At the HSE06 level, Fe substituting for Mg in rock salt MgO (ground-state configuration in each charge state) (remark: the supercell may bias an open shell's anisotropy; not checked against measurements) shows an isotropic principal value of the elastic dipole (positive if it expands the crystal) (charge +1, Fermi level at the valence band top) of 0.5 eV.
At the GGA-PBEsol level, Re substituting for Sc in L12 Al3Sc (remark: not checked against measurements) shows an isotropic principal value of the elastic dipole (positive if it expands the crystal) of -6.1 eV.
At the r²SCAN level, a substitutional Sb atom in fcc Al (remark: the same calculation in PBEsol missed its lab check) shows an isotropic principal value of the elastic dipole (positive if it expands the crystal) of 6.9 eV.
At the RPBE level, Ni on Pt's site in Pt (space group Fm-3m) (remark: the same calculation in PBEsol missed its lab check) shows an isotropic principal value of the elastic dipole (positive if it expands the crystal) of -5.4 eV.
At the DD-r2SCAN level, Ru on C's site in C (space group Fd-3m) (in its lowest form at each charge) shows an isotropic principal value of the elastic dipole (positive if it expands the crystal) (charge 0) of 35.7 eV.
At the r²SCAN level, Mg in an interstitial position in 3C-GaP (ground-state configuration along the migration path) (remark: not checked against measurements) shows an isotropic principal value of the elastic dipole (positive if it expands the crystal) (charge +2, Fermi level at the valence band top) of 11.0 eV.
According to r²SCAN, an In vacancy in zinc blende InP (space group F-43m) (ground-state configuration in each charge state) has an isotropic principal value of the elastic dipole (positive if it expands the crystal) (charge -3, Fermi level at the valence band top) of -8.7 eV.
According to r²SCAN, Sn on Ti's site in rock-salt TiN (space group Fm-3m) (remark: not checked against measurements) has an isotropic principal value of the elastic dipole (positive if it expands the crystal) of 12.5 eV.
At the r²SCAN level, a single vacancy in alpha-Ta (ground-state configuration along the migration path) (remark: the same calculation in PBEsol missed its lab check) shows an isotropic principal value of the elastic dipole (positive if it expands the crystal) of -10.1 eV.
According to RPBE, Sc substituting for Al in CsCl-type RuAl (remark: not checked against measurements) has an isotropic principal value of the elastic dipole (positive if it expands the crystal) of 7.8 eV.
According to GGA-PBEsol, P on Co's site in fluorite-type CoSi2 (space group Fm-3m) (remark: not checked against measurements) has an isotropic principal value of the elastic dipole (positive if it expands the crystal) of 8.1 eV.
According to r²SCAN, Mn substituting for Zr in rock salt ZrN (space group Fm-3m) (remark: not checked against measurements) has an isotropic principal value of the elastic dipole (positive if it expands the crystal) of -3.1 eV.
At the GGA-PBEsol level, a substitutional S atom in fcc Cu (remark: this method missed its lab check) shows an isotropic principal value of the elastic dipole (positive if it expands the crystal) of 3.3 eV.
At the RPBE level, Al on Ta's site in rock-salt TaC (space group Fm-3m) (remark: not checked against measurements) shows an isotropic principal value of the elastic dipole (positive if it expands the crystal) of -5.0 eV.
At the GGA-PBEsol level, interstitial O in Au (space group Fm-3m) (in the lowest form on its migration path) (remark: this method missed its lab check) shows an isotropic principal value of the elastic dipole (positive if it expands the crystal) of 15.2 eV.
According to r²SCAN, H in an interstitial position neighboring P substituting for Si in 3C-SiC (space group F-43m) (ground-state configuration in each charge state) (remark: not checked against measurements) has an isotropic principal value of the elastic dipole (positive if it expands the crystal) (charge 0) of -0.3 eV.
According to DD-r2SCAN, Hf in an interstitial position in c-Si (ground-state configuration in each charge state) (remark: the spin is unsure) has an isotropic principal value of the elastic dipole (positive if it expands the crystal) (charge +1, Fermi level at the valence band top) of 8.6 eV.
At the r²SCAN level, W in an interstitial position in zinc blende SiGe (space group F-43m) (atomically ordered alloy, global-minimum geometry for each charge state q) (remark: not checked against measurements) shows an isotropic principal value of the elastic dipole (positive if it expands the crystal) (charge +1, Fermi level at the valence band top) of 3.9 eV.
At the GGA-PBEsol level, Ge substituting for Si in NiSi2 (space group Fm-3m) (remark: not checked against measurements) shows an isotropic principal value of the elastic dipole (positive if it expands the crystal) of 3.3 eV.
At the GGA-PBEsol level, Fe on Ni's site in Ni (space group Fm-3m) (remark: the same calculation in RPBE missed its lab check) shows an isotropic principal value of the elastic dipole (positive if it expands the crystal) of 1.1 eV.
At the RPBE level, a substitutional Zn atom in face-centered cubic Ir (remark: the same calculation in PBEsol missed its lab check) shows an isotropic principal value of the elastic dipole (positive if it expands the crystal) of -0.5 eV.
At the RPBE level, Sc on Mo's site in Mo (space group Im-3m) (remark: the same calculation in PBEsol missed its lab check) shows an isotropic principal value of the elastic dipole (positive if it expands the crystal) of 5.1 eV.
According to HSE06, a S vacancy in cubic ZnS (ground-state configuration in each charge state) (remark: not checked against measurements) has an isotropic principal value of the elastic dipole (positive if it expands the crystal) (charge +2, Fermi level at the valence band top) of 10.2 eV.
At the RPBE level, Pt substituting for Al in B2 NiAl (remark: not checked against measurements) shows an isotropic principal value of the elastic dipole (positive if it expands the crystal) of 2.7 eV.
According to RPBE, Mg on Ag's site in Ag (space group Fm-3m) (remark: the same calculation in PBEsol missed its lab check) has an isotropic principal value of the elastic dipole (positive if it expands the crystal) of 0.2 eV.
At the GGA-PBEsol level, Ni on Co's site in Co (space group Fm-3m) (remark: the same calculation in RPBE missed its lab check) shows an isotropic principal value of the elastic dipole (positive if it expands the crystal) of -0.2 eV.
At the HSE06 level, a vacancy of F in CaF2 (space group Fm-3m) (in its lowest form at each charge) (remark: not checked against measurements) shows an isotropic principal value of the elastic dipole (positive if it expands the crystal) (charge +1, Fermi level at the valence band top) of 0.3 eV.
According to DD-r2SCAN, Mn substituting for Ga in zinc blende GaAs (space group F-43m) (ground-state configuration in each charge state) has an isotropic principal value of the elastic dipole (positive if it expands the crystal) (charge -1, Fermi level at the valence band top) of 2.0 eV.
According to RPBE, a substitutional Si atom in fcc Rh (remark: the same calculation in PBEsol missed its lab check) has an isotropic principal value of the elastic dipole (positive if it expands the crystal) of -2.8 eV.
According to r²SCAN, Ge substituting for Ti in cubic TiC (remark: not checked against measurements) has an isotropic principal value of the elastic dipole (positive if it expands the crystal) of 0.7 eV.